First-principles data

an isolated pair of neutral Na and Sb atoms, lowest electronic state found, classical scattering by the repulsive part of the potential, by centre-of-mass energy | scalar-relativistic ωB97M-V (remark: not checked against measurements) | elastic momentum-transfer cross section Qm at 100 eV: 3.63 Å² | elastic momentum-transfer cross section Qm at 300 eV: 2.20 Å² | elastic momentum-transfer cross section Qm at 1000 eV: 1.08 Å² | elastic momentum-transfer cross section Qm at 3000 eV: 0.508 Å²
baddeleyite (ZrO2), Ni hopping between interstitial positions, path: the lowest for long-range travel within one plane, charge 0 | DFT-r2SCAN (remark: not checked against measurements) | diffusion barrier: 1.70 eV | volume of migration, defined as +∂Em/∂p: 7.7 Å3 | rate of change of the diffusion barrier with equibiaxial tensile strain in the (001) plane: -95 meV/% | dE_m/dε (uniaxial stress ∥ [100], tensile ε > 0): -66 meV/%
amorphous silicon nitride with excess silicon and 13 at.% incorporated H (SiN:H, simulated as Si52N56H16), reaction Si-N + HF → Si-F + H-N of one molecule with one Si-N bond, a single 1.75 Å bond taken as typical, Si under attack has 1 Si–H and 3 Si–N bonds, leaving N bridges 3 Si with angles of 108° and 125° to the attacked bond | r²SCAN on r²SCAN+rVV10 geometries (remark: barely checked against measurements; the glass is a bond-switching model; probably about 0.2 eV too low, to judge by coupled cluster on molecules; the attacked bond doesn't fully break) | ΔE‡ (relative to the separated gas molecule and glass): 0.80 eV | activation barrier ΔE‡ referenced to the molecule's most stable precursor state at the bond: 1.16 eV
reaction Ti(CH3CH(CH3)O)2* + H* → Ti(CH3CH(CH3)O)* + CH3CH(CH3)OH* on N/Ti-terminated TiN(100) | harmonic transition-state theory on RPBE//rev-vdW-DF2 | log10 of the forward rate constant in site⁻¹ s⁻¹ at 200 °C and unit coverages: -10.2 | log10 of the forward rate constant in site⁻¹ s⁻¹ at 300 °C and unit coverages: -6.0 | log10 of the forward rate constant in site⁻¹ s⁻¹ at 400 °C and unit coverages: -3.1 | log10 kb (s⁻¹ per site, unit coverages) at 300 °C: 10.7
zinc blende AlN doped with Zr on 18.8% of cation sites, charge-compensated by cation vacancies on 6.25% of cation sites, 0 GPa, Al36Zr9N48 quasirandom supercell, single configuration | HSE06 on r²SCAN+rVV10 geometries (remark: this method missed its lab check) | theoretical E_gap (counting any defect levels): 2.46 eV
an extra Na atom in amorphous TiSi, relaxed from the largest voids, mean over sites | DFT-r2SCAN (remark: a learned potential made the glass) | Bader effective charge of Na at the easiest hop's saddle, positive for electron loss: 0.72 e | Bader volume of Na at the transition state of the easiest hop: 7.3 Å3 | local magnetic moment of Na at the transition state of the lowest-barrier jump: 0.0 Bohr magnetons | nearest-neighbour distance of Na at the saddle point of the lowest-barrier hop: 2.50 Å
Ni6Si2B [P-62m], r2SCAN structure | LAK + Boltzmann transport with a constant mean free path (remark: the same calculation in r2SCAN missed its lab check; so anisotropic that a polycrystal's value can lie far from the mean) | Hall carrier concentration nH at 295 K (from the magnitude of the mean RH): 8.67 ×10²² cm⁻³ | Hall mobility at 295 K normalized to a 1 nm mean free path: 0.622 cm² V⁻¹ s⁻¹
InGaZnO4 (amorphous, low density, 4.75 g/cm³), H atom (neighbours In at 1.80 Å (which has 4 O); nearest O at 2.86 and 2.87 Å) at an O vacancy holding one H (charge +1; as H on metal; the missing O was bonded to 1 In and 2 Ga; nearest metals In at 2.0 Å, Ga at 2.7 Å, Ga at 2.9 Å, Zn at 3.2 Å and Zn at 3.3 Å) | DFT-r2SCAN (remark: such values missed their lab check, which had only other elements; a learned potential made the glass; includes a lasting rearrangement of the glass) | electric quadrupole coupling constant C_Q of the ²H nucleus: 0.049 MHz | quadrupole asymmetry parameter η: 0.03
a-SiO2 with 4.1 surface OH sites per nm², etch step (*O)3Si(OH) + H2O(g) + NH3(g) → (*O)2Si(OH)2 + *OH + NH3(g) (H2O breaking the Si-O back bond, with NH3 as the proton's relay), at the Si atom initially coordinated to four O atoms at 1.59, 1.62, 1.64 and 1.65 Å, breaking the 1.62 Å bond, 1.45 nm² supercell | HSE06-D3(BJ)//r²SCAN+rVV10 with a CCSD(T) cluster correction (remark: r2SCAN+rVV10 missed its lab check on barriers; one patch of a glass that a learned potential made; one site of one small amorphous model; the saddle covers only part of the step; the surface is metastable, as it has a lower form) | intrinsic activation barrier (referenced to the adsorbed reactants): 1.19 eV | transition-state energy minus the sum of the isolated reactant energies: -0.28 eV | transition-state energy relative to the adsorbed products: 0.19 eV
Cu(P(CH3)3)(acac) adsorbed on Al-terminated θ-CuAl2(001), acac: acetylacetonate | detailed balance with unit sticking on r²SCAN+rVV10//rev-vdW-DF2 (remark: the same calculation in rev-vdW-DF2 missed its lab check on binding energies; a bond is so stretched that an adsorbate may be little more than its pieces) | log10 of the rate constant for desorption in s⁻¹ at 200 °C: -21.6 | log10 of the rate constant for desorption in s⁻¹ at 300 °C: -14.2 | log10 of the rate constant for desorption in s⁻¹ at 400 °C: -9.1
gas-phase dissociative ionization e⁻ + TeMeBr → TeBr⁺ + CH3 + 2 e⁻ | ωB97M-V//ωB97X-D3(BJ) (remark: not checked against measurements) | thermochemical reaction threshold ΔE(0 K): 10.90 eV
dissociative attachment of a free electron to FeBr2(CO)2 (gas phase, products FeBr(CO)2⁻ and Br) | B2GP-PLYP-D3(BJ)//ωB97X-D3(BJ) (remark: not checked against measurements) | thermochemical reaction threshold ΔE(0 K): 0.79 eV
interfacial F at coincident Rh(111)/TiN(001), one impurity atom per 1.00 nm², near-coincidence match of 16:11 surface cells, in-plane rotation 4.3°, misfit accommodated by straining TiN 2.4% and -0.8% | DFT-PBEsol (remark: not checked against measurements; an idealized interface, with no sites tried inside the TiN) | impurity segregation energy from substitutional solution in bulk rhodium, energetically most favourable site (negative if bound): -2.58 eV
bare Co(0001) versus amorphous SiO2 with 4.1 OH per nm², initial uptake of MoOF4 with no inhibitor, precursor at 10 Pa | transition-state theory on r²SCAN+rVV10 (no better than guessing on published processes) (remark: this method missed its lab check on sticking probabilities; first steps on ideal surfaces, not a film's selectivity; one patch of a glass that a learned potential made; the limits are for a further step that takes 1 s or no time; the slab has a lower form; this approach missed its lab check on selectivity; uptake on Co(0001) may be too high) | lower limit of log_10[R_uptake(Co(0001))/R_uptake(SiO2)] at 400 °C: -0.5 | lower limit of log_10[R_uptake(Co(0001))/R_uptake(SiO2)] at 550 °C: -2.7 | upper limit of the log10 uptake-rate ratio Co(0001)/SiO2 at 400 °C: 0.5 | upper limit of the log10 uptake-rate ratio Co(0001)/SiO2 at 550 °C: 1.1
gaseous PCl(OiPr), name: chloro(isopropoxo)phosphorus | ωB97M-V//ωB97X-D3(BJ) (remark: not checked against measurements) | adiabatic electron affinity (AEA): 1.11 eV
amorphous HfO2 film surface with an areal OH density of 6.7/nm², reaction O-H* + HfCp(NMe2)3 → O-Hf(C5H5)(NMe2)2* + HNMe2 (HfCp(NMe2)3 = (cyclopentadienyl)tris(dimethylamido)hafnium) at a full inhibitor layer of aniline (bound by aniline + OH* → C6H6N* + H2O; 4.2 per nm²), supercell area 1.19 nm², p_gas = 10 Pa | transition-state theory on r²SCAN+rVV10 (remark: not checked against measurements; a spectator ligand has slipped on or left its metal; a surface atom is drawn up, over an unknown barrier; an unconfirmed saddle; one patch of a glass that a learned potential made; with estimated vibrations) | log10 of the net turnover frequency in s⁻¹ at 150 °C, neglecting competing reactions: -27.3 | log10 of the net turnover frequency in s⁻¹ at 250 °C, neglecting competing reactions: -23.5 | log10 of the net turnover frequency in s⁻¹ at 350 °C, neglecting competing reactions: -20.9